Simulation summary

Sn4TaSe10 [P-3m1, No. 164], Se-site Cl (site 2 of 5), on 1 of 30 sublattice sites by optB88-vdW (remark: doubtful: it includes the strain energy of another functional's geometry) → substitutional energy -1.08 eV
cinnabar-type HgTe, Hg-site Ca, on 1 of 12 sublattice sites by BEEF-vdW → substitutional energy -2.66 eV